Compound & Symmetry & Case & Method & Result & measured \\
\hline
orthorhombic Hf2 N4 V1 & Pnma & - & DFT-r2SCAN & theoretical density 10.12 g/cm³; energy above the convex hull of competing phases 176 meV per atom; cohesive energy of the solid 6.68 eV atom⁻¹ & - \\
MnGa2Si3 & C2/m & - & DFT-r2SCAN & theoretical density 4.38 g/cm³; energy above the convex hull of competing phases 70 meV per atom; cohesive energy of the solid 3.87 eV atom⁻¹; density of states at the Fermi level 0.21 per eV per atom & - \\
cubic Co3 Ni1 & Pm-3n & - & DFT-r2SCAN & theoretical density 9.02 g/cm³; energy above the convex hull of competing phases 108 meV per atom; cohesive energy of the solid 4.62 eV atom⁻¹; density of states at the Fermi level 1.02 per eV per atom & - \\
tetragonal Hf2 La3 N5 & I4/mmm & - & DFT-r2SCAN & theoretical density 8.29 g/cm³; energy above the convex hull of competing phases 68 meV per atom; cohesive energy of the solid 6.51 eV atom⁻¹; density of states at the Fermi level 0.29 per eV per atom & - \\
tetragonal Ba4 F1 Mn2 O10 Sb1 Sc1 & I41md & - & DFT-r2SCAN & theoretical density 6.12 g/cm³; energy above the convex hull of competing phases 64 meV per atom; cohesive energy of the solid 5.46 eV atom⁻¹ & - \\
monoclinic Cr1 Ge2 V1 & C2/m & - & DFT-r2SCAN & theoretical density 6.53 g/cm³; energy above the convex hull of competing phases 61 meV per atom; cohesive energy of the solid 4.09 eV atom⁻¹; density of states at the Fermi level 0.37 per eV per atom & - \\
triclinic Al2 Be1 Se3 Te1 & P1 & - & r2SCAN+rVV10 & theoretical density 4.27 g/cm³; energy above the convex hull of competing phases 29 meV per atom; cohesive energy of the solid 3.99 eV atom⁻¹ & - \\
orthorhombic Ag2 Al1 Ge3 Sn3 & Pmma & - & DFT-r2SCAN & theoretical density 6.08 g/cm³; energy above the convex hull of competing phases 56 meV per atom; cohesive energy of the solid 3.38 eV atom⁻¹; density of states at the Fermi level 0.10 per eV per atom & - \\
PtSi2As4 & R-3 & - & r2SCAN+rVV10 & theoretical density 6.24 g/cm³; energy above the convex hull of competing phases 18 meV per atom; cohesive energy of the solid 4.30 eV atom⁻¹ & - \\
Co2NiCu3As3 & P21/m & - & r2SCAN+rVV10 & theoretical density 8.55 g/cm³; energy above the convex hull of competing phases 43 meV per atom; cohesive energy of the solid 4.19 eV atom⁻¹; density of states at the Fermi level 0.36 per eV per atom & - \\
orthorhombic Mg3 O2 & Immm & - & DFT-r2SCAN & theoretical density 2.99 g/cm³; energy above the convex hull of competing phases 254 meV per atom; cohesive energy of the solid 4.29 eV atom⁻¹ & - \\
hexagonal Mo1 Nb2 O6 & P63/mcm & - & DFT-r2SCAN & theoretical density 6.06 g/cm³; energy above the convex hull of competing phases 272 meV per atom; cohesive energy of the solid 6.28 eV atom⁻¹; density of states at the Fermi level 0.22 per eV per atom & - \\
orthorhombic B1 Co2 & Immm & spin polarisation off & DFT-r2SCAN & theoretical density 7.81 g/cm³; cohesive energy of the solid 5.11 eV atom⁻¹; density of states at the Fermi level 1.315 per eV per atom & B1 Co2 (I4/mcm): density = 8100 kg/m³ \\
rhombohedral K7 P3 & R-3m & - & r2SCAN+rVV10 & theoretical density 1.91 g/cm³; energy above the convex hull of competing phases 20 meV per atom; cohesive energy of the solid 2.11 eV atom⁻¹ & - \\
monoclinic O4 Y3 & C2/m & - & DFT-r2SCAN & theoretical density 5.27 g/cm³; energy above the convex hull of competing phases 72 meV per atom; cohesive energy of the solid 7.00 eV atom⁻¹ & - \\
tetragonal Bi1 In1 Nb3 & P4/nmm & - & r2SCAN+rVV10 & theoretical density 9.42 g/cm³; cohesive energy of the solid 5.17 eV atom⁻¹; density of states at the Fermi level 0.619 per eV per atom & - \\
LaMg3N3 & P-6m2 & - & DFT-r2SCAN & theoretical density 4.51 g/cm³; energy above the convex hull of competing phases 257 meV per atom; cohesive energy of the solid 4.19 eV atom⁻¹ & - \\
ZrSnS4 & Imma & - & r2SCAN+rVV10 & theoretical density 4.00 g/cm³; energy above the convex hull of competing phases 71 meV per atom; cohesive energy of the solid 4.71 eV atom⁻¹ & - \\
orthorhombic Nd1 O6 Sc2 Y1 & Pmn21 & - & DFT-r2SCAN & theoretical density 5.51 g/cm³; energy above the convex hull of competing phases 12 meV per atom & - \\
trigonal As2 O6 Pd1 & P-31m & - & DFT-r2SCAN & theoretical density 6.15 g/cm³; energy above the convex hull of competing phases -22 meV per atom & - \\
orthorhombic F1 I3 N2 O2 Y2 Zr2 & Pmmn & - & r2SCAN+rVV10 & theoretical density 5.33 g/cm³; energy above the convex hull of competing phases 25 meV per atom; cohesive energy of the solid 6.08 eV atom⁻¹ & - \\
CuMgAlTe3 & Cc & - & r2SCAN+rVV10 & theoretical density 4.74 g/cm³; energy above the convex hull of competing phases 26 meV per atom; cohesive energy of the solid 3.45 eV atom⁻¹ & - \\
U3N5 & P63/mmc & - & DFT-r2SCAN & theoretical density 12.21 g/cm³; energy above the convex hull of competing phases 133 meV per atom; cohesive energy of the solid 6.57 eV atom⁻¹; density of states at the Fermi level 0.31 per eV per atom & - \\
ZnAl2S4 & Cc & - & DFT-r2SCAN & theoretical density 2.30 g/cm³; cohesive energy of the solid 3.98 eV atom⁻¹ & ZnAl2S4 (wurtzite, P63mc): density = 2.65 g/cm³ (experimental density) \\
orthorhombic O1 Pt1 & Pmmm & - & DFT-r2SCAN & theoretical density 13.35 g/cm³; cohesive energy of the solid 4.67 eV atom⁻¹; density of states at the Fermi level 0.421 per eV per atom & O1 Pt1 (tetragonal, P42/mmc): density = 14.1 g/cm³ (298 K) \\
tetragonal La2 Nb1 O5 & P42/m & - & DFT-r2SCAN & theoretical density 5.98 g/cm³; energy above the convex hull of competing phases 53 meV per atom; cohesive energy of the solid 6.98 eV atom⁻¹ & - \\
orthorhombic F2 Na2 O1 Zn1 & Cmc21 & - & DFT-r2SCAN & theoretical density 3.11 g/cm³; energy above the convex hull of competing phases 203 meV per atom; cohesive energy of the solid 3.68 eV atom⁻¹ & - \\
rhombohedral N3 Sc1 Zn3 & R-3m & - & DFT-r2SCAN & theoretical density 5.86 g/cm³; energy above the convex hull of competing phases 10 meV per atom; cohesive energy of the solid 3.89 eV atom⁻¹ & - \\
RuPtP4 & P21 & - & r2SCAN+rVV10 & theoretical density 7.58 g/cm³; energy above the convex hull of competing phases 76 meV per atom; cohesive energy of the solid 5.17 eV atom⁻¹ & - \\
trigonal C1 Cu1 Ge1 & P-3m1 & - & DFT-r2SCAN & theoretical density 6.00 g/cm³; energy above the convex hull of competing phases 650 meV per atom; cohesive energy of the solid 4.48 eV atom⁻¹; density of states at the Fermi level 0.12 per eV per atom & - \\
monoclinic Li8 N24 Tc12 Ti1 & P2 & - & r2SCANh & theoretical density 6.32 g/cm³; energy above the convex hull of competing phases 38 meV per atom & - \\
Cu5GaO3S & P21/c & - & r2SCAN+rVV10 & theoretical density 6.29 g/cm³; energy above the convex hull of competing phases 85 meV per atom; cohesive energy of the solid 4.31 eV atom⁻¹ & - \\